formula & case & theory & remark & result \\
\hline
a-SiO$_{2}$ with an OH site density of 4.1 sites/nm² & reaction O-[C3H9Si]* + Si(OH)(OtBu)3 → O-Si(OtBu)3* + [C3H9Si]OH (Si(OH)(OtBu)3 = tris(tert-butoxy)(hydroxy)silane) at a full inhibitor layer of (dimethylamino)trimethylsilane (bound by SiMe3(NMe2) + H* → SiC3H9* + C2H7N; 2.8 per nm²), 1.45 nm² slab cell, gas phase at 10 Pa & transition-state theory on optB88-vdW//r2SCAN+rVV10 & not checked against measurements; from a constrained structure, not a true saddle; one patch of a glass that a learned potential made; the slab has a lower form; with estimated vibrations & log10 of the rate constant of the reaction from the adsorbed state in s⁻¹ (250 °C) -20.9 \\
amorphous HfO2 with 6.7 OH per nm² & reaction O-[C2H6ClSi]* + HfCl4 → O-HfCl3* + [C2H6ClSi]Cl at a full inhibitor layer of dichlorodimethylsilane (bound by SiMe2Cl2 + H* → SiC2H6Cl* + HCl; 3.3 per nm²), 1.19 nm² cell, gas at 10 Pa & transition-state theory on rev-vdW-DF2//r2SCAN+rVV10 & not checked against measurements; from a constrained structure, not a true saddle; one patch of a glass that a learned potential made; with estimated vibrations & log10 of the rate constant of the reaction from the adsorbed state in s⁻¹ (250 °C) -9.4 \\
Ru (0001), bare & reaction NiCp2 → Ni(C5H5)* + C5H5* (NiCp2 = bis(cyclopentadienyl)nickel) at a full inhibitor layer of (dimethylamino)trimethylsilane (bound by SiMe3(NMe2) → SiC5H14N* + ½ H2; 1.9 per nm²), 1.57 nm² slab cell, gas phase at 10 Pa & transition-state theory on rev-vdW-DF2//r2SCAN+rVV10 & not checked against measurements; from a constrained structure, not a true saddle; the inhibitors move aside, over an unknown barrier; the top may be a constrained point on the way into the layer; with estimated vibrations & log10 of the rate constant of the reaction from the adsorbed state in s⁻¹ (250 °C) 2.9 \\
bare (100) face of TiN & reaction [C7H5O2]* + Ru(tmm)(CO)3 → [C7H5O2]Ru(tmm)(CO)2* + CO (Ru(tmm)(CO)3 = tricarbonyl(trimethylenemethane)ruthenium) at a full inhibitor layer of benzoic acid (bound by PhCOOH → C7H5O2* + ½ H2; 5.6 per nm²), 1.78 nm² slab cell, gas phase at 10 Pa & transition-state theory on optB88-vdW//r2SCAN+rVV10 & not checked against measurements; a structure isn't fully relaxed; from a constrained structure, not a true saddle; its electronic state is in doubt; other bonds change too; with estimated vibrations & log10 of the rate constant of the reaction from the adsorbed state in s⁻¹ (250 °C) -142.7 \\
W (110), bare & reaction HfCl4 → HfCl3* + Cl* at a full inhibitor layer of pentanenitrile (bound by BuCN → C5H8N* + ½ H2; 2.7 per nm²), 1.48 nm² slab cell, gas phase at 10 Pa & transition-state theory on rev-vdW-DF2//r2SCAN+rVV10 & not checked against measurements; from a constrained structure, not a true saddle; the top may be a constrained point on the way into the layer; with estimated vibrations & log10 of the rate constant of the reaction from the adsorbed state in s⁻¹ (250 °C) 8.2; log10 of the reverse rate constant in s⁻¹ (250 °C) 6.4 \\